At the r²SCAN+rVV10 level, Nb-doped tetragonal PbTiO3 (Nb on the Ti site at a head-to-tail 90° (101) domain wall) (DW area 89 Å² per defect, defect charge state +1, frac. coords. (0.5, 0.5, 0.5) in the nonpolar parent cell) (remark: not checked against measurements; the periodic cell distorts the wall's potential step; uncorrected for its images' field, which can attract the wall; a lower bound) shows an Ea for domain-wall motion past the defect (overall, easy direction) of 0.115 eV and an overall barrier to wall passage through the defect, higher-barrier direction of 0.165 eV.
At the DFT (PBEsol) level, Fe on Co's site in CoSi (space group P213) (remark: not checked against measurements; it's magnetic in only some functionals) shows a defect formation energy relative to the lowest-energy Fe site at the Co-rich limit where a native defect becomes spontaneous of 0.59 eV, a defect formation energy relative to the lowest-energy Fe site at the Si-rich limit where a native defect becomes spontaneous of 0.00 eV and a relative formation energy of Fe (most stable site = 0) at chemical potentials midway between the two limits of 0.00 eV.
According to r²SCAN on r²SCAN+rVV10 geometries, a C atom (bonded to H and C; one of 2 alike) of gaseous acetylene (C2H2) (isolated gas-phase molecule) has a Bader charge on C in the ground state of -0.74 e and a Bader charge on C in the core-hole state, including the charge of the hole of -1.20 e.
According to r²SCAN+rVV10//rev-vdW-DF2, the reaction Ru(C6H6)(chd)* + O* → Ru(cyclo[CCHCHCHCHCH])(chd)* + OH* on Ru(10-15) (chd: 1,3-cyclohexadiene) (remark: the same calculation in rev-vdW-DF2 missed its lab check) has a transition-state energy relative to the separately adsorbed reactants of 1.36 eV.